Compound & Space group & Case & Theory & E$_{vac}$ − E$_F$ [eV] & experiment \\
\hline
WScB$_4$ & P2/m, #10 & (21$\bar{2}$)-oriented surface & r²SCAN & 4.47 & - \\
Al$_6$Zn$_8$Cu$_3$Ca$_2$ & P$\bar{1}$, #2 & (010)-oriented surface & r²SCAN & 3.91 & - \\
W$_3$N & R$\bar{3}$c, #167 & (0001)-oriented surface & r²SCAN & 5.00 & - \\
GaBiSe$_2$ & R$\bar{3}$m, #166 & (01$\bar{1}$5)-oriented surface & r2SCAN+rVV10 & 4.92 & - \\
Be$_2$Ni$_3$Si & P$\bar{3}$m1, #164 & (10$\bar{1}$0)-oriented surface, treated as non-magnetic & r²SCAN & 4.60 & - \\
Ga$_3$Pt$_2$ & P$\bar{3}$m1, #164 & (01$\bar{1}$1)-oriented surface & r²SCAN & 4.47 & - \\
NbTi$_3$Hf$_2$N$_6$ & C2/m, #12 & (131)-oriented surface & r²SCAN & 2.55 & - \\
PtNiCo$_2$ & P4$_2$/mmc, #131 & (112)-oriented surface & r²SCAN & 5.02 & - \\
WN & Pm-3m & (110) surface & r²SCAN & 3.87 & WN (phase not stated): work function = 5 eV \\
Hf4AsN4Cl2 & R-3m & (0001) surface & r2SCAN+rVV10 & 5.85 & - \\
HgIn & R-3m & (02-21) surface & r2SCAN+rVV10 & 4.08 & - \\
NiCo$_2$B & Pnma, #62 & (111)-oriented surface & r²SCAN & 4.52 & - \\
Sc$_3$Se$_4$ & R$\bar{3}$m, #166 & (0001)-oriented surface & r²SCAN & 5.18 & - \\
AlRhNb$_6$ & Pm$\bar{3}$, #200 & (201)-oriented surface & r²SCAN & 4.07 & - \\
BiCuZr & P4/nmm, #129 & (112)-oriented surface & r2SCAN+rVV10 & 4.19 & - \\
WV$_3$ & R$\bar{3}$m, #166 & (24$\bar{6}$1)-oriented surface & GGA-PBEsol & 4.10 & - \\